Calculated properties

With DFT (PBEsol), we obtain for the band of the O-H stretch of OH bonded to Ga and Mo (one mode per cell) at the reacting site after the step O-H* + MoO2Cl2 → O-MoO2Cl* + HCl on amorphous InGaZnO4 with 6.9 OH per nm² (1.2 nm² cell) (remark: one small patch, and a learned potential made the glass; the product may have lower forms) a mean internuclear distance r of the bonds taking part in the stretch of 0.974 angstrom. With rev-vdW-DF2, we obtain for the band of the O-H stretch of weakly hydrogen-bonded OH bonded to Si (one mode per cell) at the reacting site before the step O-Hf(C5H5)(NMe2)(OH)* + H2O → O-Hf(C5H5)(OH)2* + HNMe2 (earlier: HfCp(NMe2)3 binds at O-H and loses NMe2 as HNMe2, then H2O replaces the grafted group's NMe2 with OH, releasing HNMe2) on α-cristobalite SiO2(101) with 4.9 single silanols per nm² (1.6 nm² cell) a mean internuclear distance r of the bonds taking part in the stretch of 0.981 angstrom. Calculations on the band of the O-H stretch of hydrogen-bonded OH bonded to two Al (one mode per cell) at the reacting site after the step O-H* + HfCl4 → O-HfCl3* + HCl on hydroxylated alpha-Al₂O₃ (0001) carrying 15.3 × 10¹⁴ bridging OH/cm² (slab model with a cell area of 1.4 nm²) with r2SCAN+rVV10 (remark: the product may have lower forms) yield a mean internuclear distance r of the bonds taking part in the stretch of 0.964 angstrom, a longitudinal Cartesian force constant between the bonded atoms of 47.2 eV/Å² and a d(H···Cl) of 2.24 angstrom. Calculations on the band of the symmetric N-H stretch of weakly hydrogen-bonded NH2 bonded to Si (one mode per cell) at the reacting site before the step N-H* + HfCl4 → N-HfCl3* + HCl on amorphous Si3N4 with 4.3 NH2 and 4.3 NH per nm² (1.2 nm² cell) with rev-vdW-DF2 (remark: one small patch, and a learned potential made the glass) yield a mean internuclear distance r of the bonds taking part in the stretch of 1.026 angstrom. Calculations on the band of the antisymmetric C-H stretch of CH3 bonded to Al (2 modes per cell) at the reacting site before the step AlMe2* → AlMe* + Me* (earlier: AlMe3 monomer dissociates at its bond to Me) on clean Ru(0001) surface (slab model with a cell area of 1.0 nm²) with rev-vdW-DF2 (remark: one Me had left the Al atom beforehand, which the equation doesn't show; other bonds also changed, which the equation doesn't show) yield a mean internuclear distance r of the bonds taking part in the stretch of 1.103 angstrom. Calculations on the band of the symmetric Si-H stretch of SiH3 bonded to Si (2 modes per cell) at the reacting site after the step Si2H6(g) → SiH3* + SiH3* (at two neighbouring top atoms (bare Si and bare Si)) on otherwise H-covered Si(111) (1.2 nm² cell) with r2SCAN+rVV10 (remark: the product may have lower forms) yield a mean internuclear distance r of the bonds taking part in the stretch of 1.485 angstrom and a longitudinal Cartesian force constant between the bonded atoms of 16.6 eV/Å². Calculations on the band of the Hf-Cl stretch of Cl bonded to Hf (one mode per cell) at the reacting site after the step MoCl5 → MoCl4* + Cl* on bare monoclinic HfO2(-111) (1.3 nm² cell) with rev-vdW-DF2 (remark: the product may have lower forms) yield a mean internuclear distance r of the bonds taking part in the stretch of 2.407 angstrom. With r2SCAN+rVV10, we obtain for the band of the symmetric C-H stretch of CH3 bonded to Si (3 modes per cell) at the reacting site after the step O-H* + SiMe3(NMe2) → O-SiMe3* + HNMe2 on bixbyite Y₂O₃(111) hydroxylated to 3.1 bridging OH groups per nm² (slab model with a cell area of 1.9 nm²) (remark: the product may have lower forms) a mean internuclear distance r of the bonds taking part in the stretch of 1.098 angstrom and a longitudinal Cartesian force constant between the bonded atoms of 29.3 eV/Å². Calculations on the band of the C-C stretch of CH bonded to two C and Co (mixed with the bend of CH bonded to two C and Co; the higher in wavenumber of 2 such; 2 modes per cell) at the reacting site after the step CoCp(CO)2 → Co(C5H5)(CO)* + CO* on clean Mo(110) surface (slab model with a cell area of 1.1 nm²) with DFT (PBEsol) (remark: the product may have lower forms) yield a mean internuclear distance r of the bonds taking part in the stretch of 1.432 angstrom.